trigonal Ge5S5SeSn (P3m1), (10-10) plane strained biaxially by -4.5%, remaining dimensions unchanged
functional: DFT-PBEsol
strain energy: 38.97 meV atom⁻¹
avg. in-plane stress (+ = tension): -7.704 GPa

tetragonal CuSb2Sn (I-42d), biaxially strained by +0.75% in the (001) plane
functional: SevenNet-l3i5 (machine-learned potential)
strain energy: 0.379 meV atom⁻¹
avg. in-plane stress (+ = tension): 0.271 GPa

tetragonal HfRh5Y4 (P4/mmm), +0.5% [001] uniaxial strain
functional: DFT-r2SCAN
remark: doubtful
strain energy: 0.173 meV atom⁻¹

TaNbW6 (P4/mmm), +2% biaxial strain in the (001) plane
functional: DFT-PBEsol
strain energy: 19.01 meV atom⁻¹
avg. in-plane stress (+ = tension): 10.33 GPa

orthorhombic BaH5RhSr (Imm2), -2.4% [100] uniaxial strain
functional: DFT-r2SCAN
strain energy: 1.616 meV atom⁻¹
uniaxial tensile stress (negative in compression): -1.304 GPa

MoO3-II (P21/m), +3% [100] uniaxial strain
functional: r²SCAN+rVV10
strain energy: 4.174 meV atom⁻¹
uniaxial tensile stress (negative in compression): 3.577 GPa

YCo (Cmcm), -2% uniaxial strain along [100]
functional: PET-OMAD-S (machine-learned potential)
strain energy: 1.091 meV atom⁻¹
uniaxial tensile stress (negative in compression): -0.700 GPa

cubic AlCu4 (P213), (001) plane strained biaxially by +3%, remaining dimensions unchanged
functional: EAM (force field)
strain energy: 21.01 meV atom⁻¹
avg. in-plane stress (+ = tension): 8.410 GPa

orthorhombic HfO5Y2 (Cmcm), biaxially strained by -1.2% in the (001) plane
functional: PET-OMat-S (machine-learned potential)
strain energy: 4.149 meV atom⁻¹
avg. in-plane stress (+ = tension): -3.575 GPa

RuO2 (P42/mnm), -2% biaxial strain in the (001) plane
functional: GFN1-xTB (tight binding)
strain energy: 7.131 meV atom⁻¹
avg. in-plane stress (+ = tension): -6.437 GPa

tetragonal Ge7Si (P-4m2), -3% [001] uniaxial strain
functional: DFT-r2SCAN
strain energy: 6.941 meV atom⁻¹
uniaxial tensile stress (negative in compression): -3.057 GPa

tetragonal CdHg2Te4Zn (I-4), (001) plane strained biaxially by +1.6%, remaining dimensions unchanged
functional: DFT-r2SCAN
strain energy: 4.457 meV atom⁻¹
avg. in-plane stress (+ = tension): 1.357 GPa